First-principles data

CoAuSi2 (Pmn21) was studied in DFT (PBE), where its N(E) within ~0.2 eV of EF equals 0.376 states/eV per atom.

Within DFT (PBEsol), ordered W₀.₅Mo₀.₅ (Cmmm, #65) (under uniaxial strain of -1.6% in the [001] direction) is found to have a N(E) within ~0.2 eV of EF of 0.542 states/eV per atom and a ⟨vF⟩ of 7.595 10⁵ m/s.

RhNiCu (I4mm, #107) (ε_biax = +1% in the (001) plane) was studied in DFT (PBE), where its N(E) within ~0.2 eV of EF equals 1.252 states/eV per atom, its ⟨vF⟩ equals 2.786 10⁵ m/s, its spin polarization near the Fermi level equals -44.13 %, its highest spin moment of any atom equals 0.699 μB and its E_strain equals 0.899 meV per atom.

Within r²SCAN+rVV10, SbPbS₂ (P6₃/mmc, #194) is found to have a N(E) within ~0.2 eV of EF of 0.323 states/eV per atom.

Zr₂NSe (P4/mmm, #123) was studied in DFT (PBE), where its N(E) within ~0.2 eV of EF equals 0.611 states/eV per atom and its ⟨vF⟩ equals 7.055 10⁵ m/s.

WReS₄ (P6̄m2, #187) was studied in rev-vdW-DF2, where its N(E) within ~0.2 eV of EF equals 0.543 states/eV per atom, its spin polarization near the Fermi level equals 14.71 % and its highest spin moment of any atom equals 0.404 μB.

Within LAK, CdSnPAs (R3m) is found to have a N(E) within ~0.2 eV of EF of 0.158 states/eV per atom and a ⟨vF⟩ of 3.303 10⁵ m/s.

Within DFT-LDA, GaBNP (P3m1) is found to have a N(E) within ~0.2 eV of EF of 0.156 states/eV per atom and a ⟨vF⟩ of 11.87 10⁵ m/s.

Bi₂MnFeO₆ (R3, #146) was studied in DFT (r2SCAN), where its N(E) within ~0.2 eV of EF equals 0.358 states/eV per atom, its spin polarization near the Fermi level equals -100 % and its highest spin moment of any atom equals 3.932 μB.

Ga₄PbSi (R3m, #160) (under uniaxial strain of -2% in the [0001] direction) was studied in TPSS, where its N(E) within ~0.2 eV of EF equals 0.414 states/eV per atom.

LiLa₂ZnGa₂ (P6̄m2, #187) was studied in DFT (PBE), where its N(E) within ~0.2 eV of EF equals 1.228 states/eV per atom.

Within DFT (PBEsol), a two-dimensional crystal of MoReTe₄ is found to have a N(E) within ~0.2 eV of EF of 0.369 states/eV per atom.

Within DFT (r2SCAN), NbW2Mo (Pm) is found to have a N(E) within ~0.2 eV of EF of 0.390 states/eV per atom and a ⟨vF⟩ of 7.786 10⁵ m/s.

Zr3Ga2 (P4/mbm) was studied in DFT (r2SCAN), where its N(E) within ~0.2 eV of EF equals 1.013 states/eV per atom.

Within DFT (PBEsol), Ti2Zr2MoC5 (R3m) (+3% biaxial strain in the (0001) plane) is found to have a N(E) within ~0.2 eV of EF of 0.291 states/eV per atom, an E_strain of 31.24 meV per atom and a mean in-plane normal stress in the tension-positive convention of 14.34 GPa.

Within DFT (r2SCAN), ordered Sn₀.₅Si₂.₅C (Cm, #8) (ε_biax = +3% in the (001) plane, all other strains zero) is found to have a N(E) within ~0.2 eV of EF of 0.041 states/eV per atom and a mean in-plane normal stress in the tension-positive convention of 7.754 GPa.

TaGe₂ (P6₂22, #180) (ε_biax = -4.5% in the (101̄0) plane) was studied in DFT (PBEsol), where its N(E) within ~0.2 eV of EF equals 0.330 states/eV per atom.

CrFeB₈ (C2/m, #12) was studied in DFT (r2SCAN) (remark: doubtful), where its N(E) within ~0.2 eV of EF equals 0.086 states/eV per atom.

MgAg2La (Fm-3m) was studied in DFT-LDA, where its N(E) within ~0.2 eV of EF equals 0.846 states/eV per atom and its ⟨vF⟩ equals 4.299 10⁵ m/s.

Within r²SCAN+rVV10, NbW2Ge3Si3 (I4mm) is found to have a N(E) within ~0.2 eV of EF of 0.234 states/eV per atom.

Within PBEsol+U, Sr2CuO3 (Immm) is found to have a N(E) within ~0.2 eV of EF of 0.120 states/eV per atom.

CaHfAs₂ (R3̄m, #166) (ε_biax = +0.5% in the (0001) plane) was studied in DFT (PBEsol), where its N(E) within ~0.2 eV of EF equals 0.159 states/eV per atom, its ⟨vF⟩ equals 6.296 10⁵ m/s, its E_strain equals 0.435 meV per atom and its mean in-plane normal stress in the tension-positive convention equals 0.677 GPa.

Ti₂PtPdSi₄ (Pm, #6) was studied in optB88-vdW, where its N(E) within ~0.2 eV of EF equals 0.432 states/eV per atom.

FeCoPd (P3m1, #156) was studied in TPSS, where its N(E) within ~0.2 eV of EF equals 1.108 states/eV per atom, its ⟨vF⟩ equals 2.632 10⁵ m/s, its spin polarization near the Fermi level equals -72.50 % and its highest spin moment of any atom equals 2.848 μB.